1. hexagonal InGaO3 (P63/mmc), Al substituting for In, 1 in 8: DFT-HSE06 (remark: doubtful: it includes the strain energy of another functional's geometry) ΔE_sub -2.94 eV
2. intermetallic BaMgAg₂In₂ (C2/m), Sr substituting for Ba (Sr_Ba), substitution level 1/4: SOGGA (remark: doubtful: it includes the strain energy of another functional's geometry) ΔE_sub 0.07 eV
3. Ta2NbWS8 (P3m1), Se substituting for S (site 4 of 8), 1 in 32: optB88-vdW (remark: doubtful: it includes the strain energy of another functional's geometry) ΔE_sub 0.74 eV
4. NbMnPd2 (P4/mmm), Mo substituting for Nb, 1 in 8: r2SCAN+rVV10 (remark: doubtful) ΔE_sub 0.94 eV
5. Y₂Pd₉Te (yttrium palladium telluride) (P4/mmm), Bi substituting for Y (Bi_Y), substitution level 1/4: PET-OMAD-S (machine-learned potential) ΔE_sub 2.42 eV
6. tetragonal PTO, As substituting for O (As_O) (1-fold site), substitution level 1/18: r2SCAN+rVV10 ΔE_sub 6.52 eV
7. Ga₂NAs (Pm), O substituting for N (O_N) (site 3 of 3), substitution level 1/6: DFT-HSE06 (remark: doubtful: it includes the strain energy of another functional's geometry) ΔE_sub -2.61 eV
8. InSiTe3 (P-31m), Be substituting for Te, 1 in 18: MACE-MPA-0+D3(BJ) (machine-learned potential) ΔE_sub 2.21 eV